Computed values

With HSE06 on r2SCAN geometries, we obtain for an O atom (bonded to 4 In; 2.56 Å from the defect) at interstitial H (charge -1; as H on metal; nearest metals In at 1.8 Å, In at 1.9 Å, Zn at 2.9 Å, In at 3.0 Å and In at 3.2 Å) in In-Zn-O in the amorphous phase (In:Zn at. ratio 2:1) (remark: such values missed their lab check; a learned potential made the glass; usually not the lowest form at this charge) a quadrupole coupling C_Q of ¹⁷O of -2.79 MHz.
Calculations on an O atom (bonded to 1 Ga and 3 Zn; 2.83 Å from the defect) at an O vacancy holding two H (charge +2; as one H on metal and a hydroxyl; the missing O was bonded to 2 Ga and 1 Zn; nearest metals Ga at 1.5 Å, Zn at 2.4 Å, Ga at 2.5 Å, Zn at 3.1 Å and Zn at 3.3 Å) in amorphous Ga-Zn oxide (Ga:Zn = 1:1) with LAK on r2SCAN geometries (remark: such values missed their lab check; a learned potential made the glass; the sign means little, as η is near 1) yield a quadrupole coupling C_Q of ¹⁷O of -2.00 MHz.